HSE06 on r2SCAN geometries run on InGaZnO4 in the amorphous state, O atom (bonded to 1 Ga and 2 Zn; to 1 Ga and 3 Zn without the defect; 2.69 Å from the defect) at an O vacancy holding two H (charge +2; as one H on metal and a hydroxyl; the missing O was bonded to 1 In, 1 Ga and 1 Zn; nearest metals Ga at 1.8 Å, In at 2.4 Å, Zn at 2.5 Å, Zn at 3.0 Å and Ga at 3.6 Å) (remark: such values missed their lab check; a learned potential made the glass) finished: ¹⁷O QCC (C_Q) = 4.10 MHz